First-principles data

Si: the Si(001) surface with 1 B, 2 Cl and 3 Si added, structure 68728f
functional: PBEsol
energy from the start: -2.23 eV